Calculations on B substituting for Si at the Σ3 (112)[1-10] symmetric tilt grain boundary in diamond-cubic Si (Si site at 0.9 Å from the boundary plane, net charge -1, 1 solute/1.45 nm²) with r²SCAN (remark: not checked against measurements; no finite-size charge correction; its zero is rough, as the thin grains aren't like the bulk) yield a segregation energy from a substitutional site in bulk Si (negative if bound) of -0.05 eV.